DFT results

HSE06 hybrid DFT run on ordered Al2S0.5Se2.5 (C2/m) (remark: doubtful: it includes the strain energy of another functional's geometry) finished: E_f = -0.9 eV/atom
HSE06 hybrid DFT run on LiAg2PCl6 (R3) (remark: doubtful: it includes the strain energy of another functional's geometry) finished: E_f = -0.9 eV/atom
MACE-MPA-0 (machine-learned potential) run on Sn3ZrO (Pm-3m) finished: E_f = -0.5 eV/atom
mBEEF run on TiSnTe4 (Cmc21) (remark: doubtful: it includes the strain energy of another functional's geometry) finished: E_f = -0.4 eV/atom
MACE-MPA-0 (machine-learned potential) run on MgMnZn2N (P4/mmm) (remark: not the ground state) finished: E_f = 0.1 eV/atom
HSE06 hybrid DFT run on Pd2AuCuSn4 (P-3m1) finished: E_f = -0.4 eV/atom
HSE06 hybrid DFT run on ZrTi3Bi2P2 (P3m1) (remark: doubtful: it includes the strain energy of another functional's geometry) finished: E_f = -0.9 eV/atom
r2SCAN+rVV10 run on CdSnSi2O6 (R-3) finished: E_f = -2.2 eV/atom